DFT results

Formula & Theory & Shortest bond from adsorbate Cu to surface Al [Å] & Shortest bond from adsorbate Cu to surface Cu [Å] & Shortest bond from adsorbate O to surface Al [Å] & Shortest bond from adsorbate C to surface Cu [Å] & Shortest bond from adsorbate C to surface Al [Å] & Longest O-C bond length within the adsorbate [Å] \\
\hline
Cu(CF3C(O)CC(CF3)O) adsorbed on Al/Cu-terminated θ-CuAl2(101) & rev-vdW-DF2 & 2.42 & 2.50 & 1.83 & 2.10 & 2.20 & 1.36 \\